First-principles data

DFT-r2SCAN gives UIn in P4/mmm (remark: doubtful) a maximum atom-resolved spin moment of 2.110 μ_B.